{"compound": "RhCu2Au", "space_group": "P4/mmm", "system": "197Au Mössbauer spectrum", "method": "r2SCAN meta-GGA", "Au quadrupole splitting [mm/s]": 0.69, "gold electric field gradient (Vzz) [×10²¹ V/m²]": 6.49, "ηQ(Au)": 0.00}
{"compound": "Rh8Zn5B4", "space_group": "Cmmm", "method": "r²SCAN+SOC", "remark": "The undoped crystal's own electrons and holes change the coefficient by 10 μV/K or more up to 10²¹ per cm³ at 300 K, up to 10²¹ at 600 K and up to 10²¹ at 900 K, and the second set's often at heavier doping and lower temperature too. Those values hang on the overlap, and on giving electrons and holes the same relaxation time. r2SCAN can close a real gap", "intrinsic thermopower at room temperature with a scattering rate proportional to the density of states [μV/K]": 0, "intrinsic thermopower at 600 K with a scattering rate proportional to the density of states [μV/K]": 5, "intrinsic thermopower at 900 K with a scattering rate proportional to the density of states [μV/K]": 4}
{"compound": "Ba2AuSe", "space_group": "Cmcm", "system": "197Au Mössbauer spectrum", "method": "r²SCAN+rVV10", "Au quadrupole splitting [mm/s]": 1.42, "gold electric field gradient (Vzz) [×10²¹ V/m²]": 13.4, "ηQ(Au)": 0.07}
{"compound": "AcCr4Se8", "space_group": "#166", "method": "r²SCAN+SOC", "MAE per unit volume [MJ/m³]": -2.18, "MAE [meV per magnetic atom]": -1.1}
{"compound": "CdZnMnTe3", "space_group": "#44", "method": "r²SCAN+SOC", "Mn orbital moment for magnetization along [−0.23 1 0] [Bohr magnetons]": 0.027, "Mn orbital moment for magnetization along [1 0.22 0] [Bohr magnetons]": 0.026}
{"compound": "Hg4TeSe2S", "space_group": "#121", "method": "r²SCAN+rVV10", "mercury electric field gradient (Vzz) [×10²¹ V/m²]": -3.64, "ηQ(Hg)": 0.56, "Hg quadrupolar coupling magnitude [MHz]": 34.1, "max. NQR freq. (Hg) [MHz]": 17.9}
{"compound": "Ti2V3Al2", "space_group": "#12", "method": "r²SCAN+SOC", "Ti orbital moment for magnetization along [1 0 0.89] [Bohr magnetons]": -0.004}
{"compound": "abrupt SiO2/Si(111) interface containing interstitial chlorine", "system": "incorporated dose: 1.95x10^14 at/cm2", "method": "r2SCAN meta-GGA", "remark": "another sort of site lies lower; energies inside the insulator are largely the cost of charging the slab; a lone dopant may differ; an idealized interface; this method failed its lab check", "E_rel of an interstitial in bulk Si vs. the main interface site [eV]": 2.06, "interfacial interstitial energy relative to the main interface site [eV]": 0.00, "relative defect energy of X_O in the interface, referred to the main interface site [eV]": -0.75, "ΔE (substituting for O in bulk SiO2, relative to the main interface site) [eV]": 0.59, "relative energy of an interstitial in the bulk of SiO2 (main interface site as zero) [eV]": 1.26}
{"compound": "Ba4Zn3Ga2", "space_group": "#12", "method": "r2SCAN meta-GGA", "gallium electric field gradient (Vzz) [×10²¹ V/m²]": 4.72, "ηQ(Ga)": 0.02, "Ga quadrupolar coupling magnitude [MHz]": 19.5, "max. NQR freq. (Ga) [MHz]": 9.75}
{"compound": "Cu2HgSnTe2S2", "space_group": "#5", "method": "r²SCAN+rVV10", "√⟨u²⟩ per Cartesian component for Cu at 0 K [Å]": 0.054, "√⟨u²⟩ per Cartesian component for Hg at 0 K [Å]": 0.044, "√⟨u²⟩ per Cartesian component for Sn at 0 K [Å]": 0.040, "√⟨u²⟩ per Cartesian component for Te at 0 K [Å]": 0.040, "√⟨u²⟩ per Cartesian component for S at 0 K [Å]": 0.052}
{"compound": "YWC2", "space_group": "#62", "system": "holes", "method": "HSE06+SOC", "thermopower S with 1e+18 carriers/cm³ at 600 K [μV/K]": 1, "thermopower S with 1e+19 carriers/cm³ at 600 K [μV/K]": 1, "thermopower S with 1e+20 carriers/cm³ at 600 K [μV/K]": 1, "thermopower S with 1e+21 carriers/cm³ at 600 K [μV/K]": 1}
{"compound": "V3FePd12", "space_group": "P4/mmm", "method": "r²SCAN+SOC", "orbital contribution to the Fe magnetic moment with spins oriented along the c axis [Bohr magnetons]": 0.062, "local orbital moment on Fe for spin quantisation along the a axis [Bohr magnetons]": 0.058}
{"compound": "Ge3As2P", "space_group": "#12", "method": "r²SCAN+SOC", "remark": "The undoped crystal's own electrons and holes change the coefficient by 10 μV/K or more up to 10¹⁸ per cm³ at 600 K and up to 10¹⁹ at 900 K, and the second set's often at heavier doping and lower temperature too. Those values hang on the gap, and on giving electrons and holes the same relaxation time. r2SCAN usually makes a gap too narrow. HSE06 gives these bands a gap of 0.98 eV", "undoped Seebeck coefficient along the third-best conducting direction at room temperature [μV/K]": -1067}
{"compound": "tetragonal NbAs(001)/monoclinic HfZrO4(001) [ferroelectric hafnia (100)]", "method": "r²SCAN+rVV10", "minimum atom–atom distance between film and substrate [Å]": 2.20, "dipole potential step across the interface [eV]": -0.01}
{"compound": "NbN on AlAs(001)", "method": "r2SCAN meta-GGA", "specific interface energy γi [J m-2]": 0.75}
{"compound": "Mn2Co2Pd2GaAl", "space_group": "#115", "method": "r²SCAN+SOC", "orbital contribution to the Pd magnetic moment with spins oriented along the c axis [Bohr magnetons]": 0.015, "local orbital moment on Pd for spin quantisation along the a axis [Bohr magnetons]": 0.015}
{"compound": "Fm-3m Al(111) on P63/mmc CuS(0001)", "method": "r²SCAN+rVV10", "ideal work of separation (W_sep) [J m-2]": 1.37, "minimum atom–atom distance between film and substrate [Å]": 2.45, "ΔΦ (Al relative to CuS) [eV]": -1.48}
{"compound": "BaRuV2O8", "space_group": "#12", "method": "r2SCAN meta-GGA", "Ba 5p PDOS per atom integrated over occupied states": 5.9, "mean energy of the filled barium 5p states measured from the valence band edge [eV]": -12.03, "Ru 4d PDOS per atom integrated over occupied states": 5.7, "mean energy of the filled ruthenium 4d states measured from the valence band edge [eV]": -4.10, "V 3d PDOS per atom integrated over occupied states": 3.0, "mean energy of the filled vanadium 3d states measured from the valence band edge [eV]": -4.69}
{"compound": "brookite titania", "space_group": "#61", "system": "interstitial titanium (Ti_i)", "method": "HSE06 hybrid DFT", "trap level Et − Ev (2+/3+) [eV]": 3.63}
{"compound": "KZn4(BO3)3", "space_group": "#13", "system": "T = 300 K", "method": "r2SCAN meta-GGA", "phononic part of the thermal conductivity for heat flow along the crystallographic a axis [W/(m·K)]": 0.94}
{"compound": "CuAl3As2Se2", "space_group": "P-4m2", "method": "r²SCAN+SOC", "remark": "The undoped crystal's own electrons and holes change the coefficient by 10 μV/K or more up to 10¹⁸ per cm³ at 900 K, and the second set's often at heavier doping and lower temperature too. Those values hang on the gap, and on giving electrons and holes the same relaxation time. r2SCAN usually makes a gap too narrow. HSE06 gives these bands a gap of 1.97 eV", "intrinsic Seebeck coefficient along the a axis at 600 K [μV/K]": -628, "Seebeck tensor component Scc at 600 K without doping [μV/K]": -844}
{"compound": "β-copper(II) pyrovanadate", "system": "T = 300 K", "method": "r2SCAN meta-GGA", "phononic part of the thermal conductivity for heat flow along the crystallographic a axis [W/(m·K)]": 1.9, "κph ∥ b [W/(m·K)]": 2.6, "κL,c [W/(m·K)]": 3.2}
{"compound": "half-Heusler GdPtSb", "method": "r²SCAN+SOC", "MAE per unit volume [MJ/m³]": -0.91, "MAE [meV per magnetic atom]": -0.41}
{"compound": "K4AuOBr", "space_group": "#63", "system": "197Au Mössbauer spectrum", "method": "r²SCAN+rVV10", "Au quadrupole splitting [mm/s]": -0.04, "gold electric field gradient (Vzz) [×10²¹ V/m²]": -0.38, "ηQ(Au)": 0.26}